First-principles data

Q: What does DFT (LDA) give for the lutetium gallium aluminum oxide Lu2GaAlO6 (space group C2/m, No. 12)?
A: The mean first-shell distance ⟨R⟩ for the Lu site is 2.207 Å.